DFT results

a near-interface V_O plus F for SiO₂ on Si(001) (interface model 2) (Si side of interface 1, d = 0.8 Å) was studied in HISS (remark: one site in one model; a metastable level in HSE06; the passivant doesn't stay bonded at the defect; the same calculation in HSE06 missed its lab check), where its transition level above valence band of Si (+1/0) equals 0.98 eV and its transition level above valence band of Si (0/-1) equals 1.05 eV.